At the r²SCAN level, one impact of a neutral 5 eV Cl atom on Si(100)-(2×1), with one Cl on each dimer atom (incident along the normal, on a line that passes 1.91 Å from Si 1.2 Å below the top and 0.14 Å from Si 2.5 Å below the top, slab at 0 K) (remark: not checked against measurements; one trajectory, not a mean) shows a lasting energy change (of the relaxed slab holding the Cl and whatever left it, at rest, over the untouched slab and the free projectile) of -1.34 eV.